Calculated properties

## C₃Na₂O₉Pb₂ (Amm2)
DFT-r2SCAN results
heat of formation: -1.64 eV per atom